Calculated properties

[ωB97M-V/SMD//B3LYP-D4] aqueous-phase scission of the indium–phosphorus bond in In(OH)2(H2O)-PH2 (a molecular model for InP) by the OH⁻ ion, no further explicit waters, etchant at 1 mol/L, hydrolysis (remark: this method missed its lab check; the metal has fewer neighbors than in many solids, so may react far more easily than its film; the metal may hold too few waters; with so few waters the barrier may be far off; ωB97M-V's barriers on metals are below measured ones): gas-phase electronic part of the Gibbs energy barrier at 25 °C = 103.1 kJ/mol, continuum solvation part of the Gibbs energy barrier at 25 °C = 8.1 kJ/mol, zero-point part of the Gibbs energy barrier at 25 °C = -6.8 kJ/mol, thermal enthalpy part of the Gibbs energy barrier at 25 °C = -0.7 kJ/mol, entropic (-TΔS) part of the Gibbs energy barrier at 25 °C = 1.1 kJ/mol
[LDA on rescaled PBEsol geometries] Co [P63/mmc], close-packed steps (A and B in turn) on the (0001) surface, unreconstructed, one layer high (remark: not checked against measurements; not resolved from the numerical error): step-step repulsion coefficient A (in an energy per length of A/w² for terraces of width w) = 15 meV Å